La2PdPt3Al4 (space group P-4m2) was studied in r²SCAN (remark: elastically unstable), where its 11 component of the elastic stiffness tensor in Voigt notation equals 162 GPa, its 12 component of the elastic stiffness tensor in Voigt notation equals 87.0 GPa, its 13 component of the elastic stiffness tensor in Voigt notation equals 108 GPa, its 33 component of the elastic stiffness tensor in Voigt notation equals 156 GPa, its 44 component of the elastic stiffness tensor in Voigt notation equals 38.0 GPa and its 66 component of the elastic stiffness tensor in Voigt notation equals -3.3 GPa. V$_5$Fe$_3$ (space group P4/mmm, no. 123) was studied in r²SCAN, where its volume equals 13 Å³ per atom.